the magnesium zinc oxide Mg3Zn2O5 (space group No. 166) (uniaxial strain ε = +3% along [0001]) was studied in DFT-PBE, where its unit-cell edge length a equals 3.013 Å, its unit-cell edge length c equals 38.21 Å, its calculated density equals 4.705 g cm⁻³, its average nearest-neighbor distance ⟨dNN⟩ equals 2.147 Å, its shortest Mg nearest-neighbour distance equals 2.128 Å and its distance from Mg to its farthest first-shell neighbor equals 2.147 Å.
PbSe (space group Pm-3m) was studied in PET-MAD-S 1.6 (machine-learned potential) (remark: doubtful: it includes the strain energy of another functional's geometry), where its formation enthalpy equals -0.42 eV/atom. Measurements on PbSe (Fm-3m) find a formation enthalpy of -102.93 kJ/mol.
the magnesium cadmium zinc oxide MgCd2ZnO4 (space group No. 156) was studied in SevenNet-l3i5 (machine-learned potential), where its incompressibility equals 105 GPa.
Mg2TiZrO6 (space group R3) was studied in MACE-MPA-0 (machine-learned potential), where its formation enthalpy equals -3.16 eV/atom.